formula  system  theory  remark  adsorption energy E_ads (negative = exothermic) [eV]
RuCp2 adsorbed on amorphous SiO2 with 4.1 OH per nm²  coverage 0.69 per nm², intact  HSE06-D3//r2SCAN+rVV10  the same calculation in r2SCAN+rVV10 missed its lab check; one small patch, and a learned potential made the glass; the surface is metastable, as it has a lower form  -1.04